Crystal & Symmetry & System & Functional & Result & lab value \\
\hline
rock-salt TaC & - & +1.2% uniaxial strain along [001] & PBEsol & density 14.53 g/cm³; mean distance to the nearest neighbour 2.215 Å; shortest distance from Ta to its first shell of neighbours 2.215 Å; longest distance from Ta to its first shell of neighbours 2.247 Å; mean transverse strain -0.208 % & unstrained TaC (NaCl type, Fm-3m): density 14.53 g/cm³ (theoretical density) \\
Cu & - & - & PBEsol & density 9.318 g/cm³; mean distance to the nearest neighbour 2.521 Å; lattice constant a 3.565 Å; mean distance from the Cu site to its 12 nearest neighbours 2.521 Å & density 8.93 g/cm³ (fcc), a = 3.615 Å (fcc) \\
zinc-blende BeS & - & - & PBEsol & density 2.405 g/cm³; mean distance to the nearest neighbour 2.096 Å; lattice constant a 4.841 Å; mean distance from S to its 4 nearest neighbours 2.096 Å & density 2.36 g/cm³ (ZnS type), a = 4.85 Å (zincblende, 298 K) \\
hexagonal TiB$_2$ & - & - & PBEsol & density 4.595 g/cm³; mean distance to the nearest neighbour 1.948 Å; lattice constant a 3.017 Å; lattice constant c 3.185 Å; mean distance from the Ti site to its 12 nearest neighbours 2.360 Å & density 4.52 g/cm³ (AlB2 type, X-ray density), a = 3.028, c = 3.228 Å \\
W2Ta & P-3m1 & - & PBEsol & density 18.74 g/cm³; mean distance to the nearest neighbour 2.753 Å; lattice constant a 4.506 Å; lattice constant c 2.765 Å; mean distance from the Ta site to its 8 nearest neighbours 2.766 Å & - \\
fcc Ir & Fm-3m & +2.4% uniaxial strain along [001] & PBEsol & density 22.47 g/cm³; mean distance to the nearest neighbour 2.691 Å; shortest distance from Ir to its first shell of neighbours 2.691 Å; longest distance from Ir to its first shell of neighbours 2.733 Å; mean transverse strain -0.630 % & unstrained Ir (fcc, Fm-3m): density 22550 kg/m³ \\
TiAgIn2 & P3m1 & - & r²SCAN & density 7.689 g/cm³; mean distance to the nearest neighbour 2.943 Å; lattice constant a 3.124 Å; lattice constant c 9.846 Å; mean distance from the In site to its 12 nearest neighbours 3.145 Å & - \\
ZrCO$_4$ & I4$_1$/amd, tetragonal & - & PBEsol & density 4.956 g/cm³; mean distance to the nearest neighbour 1.525 Å; lattice constant a 6.410 Å; lattice constant c 5.455 Å; mean distance from the C site to its 4 nearest neighbours 1.400 Å & - \\
Li & Im-3m & -4.5% biaxial strain in the (001) plane & PBEsol & density 0.565 g/cm³; mean distance to the nearest neighbour 2.995 Å; shortest distance from Li to its first shell of neighbours 2.995 Å; longest distance from Li to its first shell of neighbours 2.995 Å; strain normal to the (001) plane 10.37 % & unstrained Li (bc cubic, Im-3m): density 0.534 g/cm³ (293 K) \\
ZnSe & - & +0.75% biaxial strain in the (001) plane & PBEsol & density 5.342 g/cm³; mean distance to the nearest neighbour 2.443 Å; shortest distance from Se to its first shell of neighbours 2.443 Å; longest distance from Se to its first shell of neighbours 2.443 Å; strain normal to the (001) plane -0.914 % & unstrained ZnSe (zincblende, F-43m): density 5.27 g/cm³ \\
TiWHfC & P$\bar{6}$m2, hexagonal & - & r²SCAN & density 11.74 g/cm³; mean distance to the nearest neighbour 2.350 Å; lattice constant a 3.038 Å; lattice constant c 14.94 Å; mean distance from the Hf site to its 12 nearest neighbours 3.062 Å & - \\
LiAg & P4/mmm, tetragonal & 1 + 1 superlattice & PBEsol & density 6.371 g/cm³; mean distance to the nearest neighbour 2.690 Å; lattice constant a 3.052 Å; lattice constant c 3.213 Å; mean distance from Li to its 12 nearest neighbours 2.811 Å; mean distance from Ag to its 12 nearest neighbours 2.811 Å & LiAg (CsCl type, Pm-3m): density 5.99 g/cm³ \\
CaSn$_2$Ge$_2$ & P$\bar{3}$m1, trigonal & - & PBEsol & density 5.522 g/cm³; mean distance to the nearest neighbour 2.840 Å; lattice constant a 4.757 Å; lattice constant c 6.486 Å; mean distance from the Sn site to its 4 nearest neighbours 2.815 Å & - \\
Mg$_2$HgSSe$_2$ & I$\bar{4}$m2, tetragonal & - & PBEsol & density 4.720 g/cm³; mean distance to the nearest neighbour 2.532 Å; lattice constant a 4.220 Å; lattice constant c 17.35 Å; mean distance from the Mg site to its 4 nearest neighbours 2.517 Å & - \\
rhombohedral KO$_3$Nb & - & - & PBEsol & density 4.659 g/cm³; mean distance to the nearest neighbour 2.073 Å; lattice constant a 5.657 Å; lattice constant c 6.946 Å; mean distance from the Nb site to its 3 nearest neighbours 1.902 Å & KO3Nb (orthorhombic, Amm2): density 4.617 g/cm³ \\
bcc V & - & +0.5% biaxial strain in the (001) plane & PBEsol & density 6.501 g/cm³; mean distance to the nearest neighbour 2.566 Å; shortest distance from V to its first shell of neighbours 2.566 Å; longest distance from V to its first shell of neighbours 2.566 Å; strain normal to the (001) plane -0.573 % & unstrained V (cubic, Im-3m): density 6 g/cm³ \\
beta-Sn & I41/amd & - & r²SCAN & density 7.143 g/cm³; mean distance to the nearest neighbour 3.041 Å; lattice constant a 5.867 Å; lattice constant c 3.207 Å; shortest distance from Sn to another atom 3.041 Å & density 7.28 g/cm³ (white tin, 293 K), a = 5.831, c = 3.182 Å (β) \\
SnSi$_5$ & I$\bar{4}$m2, tetragonal & - & PBEsol & density 3.240 g/cm³; mean distance to the nearest neighbour 2.404 Å; lattice constant a 3.966 Å; lattice constant c 16.89 Å; mean distance from the Sn site to its 4 nearest neighbours 2.545 Å & - \\
TiNbCP & P4/mmm, tetragonal & - & PBEsol & density 5.896 g/cm³; mean distance to the nearest neighbour 2.329 Å; lattice constant a 3.293 Å; lattice constant c 4.773 Å; mean distance from the P site to its 6 nearest neighbours 2.348 Å & - \\
Li4ClF3 & Pm-3m & - & PBEsol & density 2.375 g/cm³; mean distance to the nearest neighbour 2.190 Å; lattice constant a 4.380 Å; mean distance from F to its 6 nearest neighbours 2.190 Å; mean distance from Cl to its 6 nearest neighbours 2.190 Å & - \\
TaNbC2 & P4/mmm & - & PBEsol & density 11.26 g/cm³; mean distance to the nearest neighbour 2.223 Å; mean distance from Ta to its 6 nearest neighbours 2.223 Å; mean distance from Nb to its 6 nearest neighbours 2.223 Å & - \\
PdHg$_2$ & P4/mmm, tetragonal & - & PBEsol & density 12.91 g/cm³; mean distance to the nearest neighbour 2.776 Å; lattice constant a 4.702 Å; lattice constant c 2.953 Å; mean distance from the Pd site to its 10 nearest neighbours 2.812 Å & - \\
Cd$_2$AuSn & F$\bar{4}$3m, cubic & - & PBEsol & density 10.49 g/cm³; mean distance to the nearest neighbour 3.029 Å; lattice constant a 6.994 Å; mean distance from the Cd site to its 8 nearest neighbours 3.029 Å & - \\
MgSr & Pm$\bar{3}$m, cubic & - & PBEsol & density 2.639 g/cm³; mean distance to the nearest neighbour 3.576 Å; lattice constant a 4.130 Å; mean distance from the Sr site to its 8 nearest neighbours 3.576 Å & a = 3.9 Å (CsCl type) \\